| Formula | Space group | Functional | Remark | Formation energy from the elements [eV per atom] |
|---|---|---|---|---|
| Pb3SeTe2 | P3m1 | PET-OMat-S (machine-learned potential) | doubtful: it relaxed to a cell whose proportions differ from the given one's by over 8% | -0.31 |
| cubic In₄As₃P | P-43m | r²SCAN | - | -0.39 |